{"compound": "3R beta-CuCNS", "space_group": "R3m", "system": "V substituting for Cu, 25% V", "method": "LDA", "theoretical HOMO-LUMO energy gap ΔE_HL [eV]": 0.000}
{"compound": "Ga6NP3As2", "space_group": "Pm", "system": "Si on the Ga site (Si_Ga) (site 5 of 6), 1 out of 12", "method": "r2SCAN", "theoretical HOMO-LUMO energy gap ΔE_HL [eV]": 0.000}